Calculated properties

With r2SCAN+rVV10, we obtain for tetrakis(dimethylamido)hafnium adsorbed on a full inhibitor layer of benzoic acid (bound by PhCOOH → C7H5O2* + ½ H2; 2.0 per nm²), less one molecule per cell, on W (110), bare (supercell area of 1.48 nm²) a shortest distance from the molecule's N to the surface's W of 2.26 Å, a shortest distance from the molecule's Hf to the surface's W of 2.89 Å, a height of the precursor's Hf above the undisturbed layer's top heavy atom of 0.4 Å and a net Bader charge of the adsorbed molecule of -0.20 e.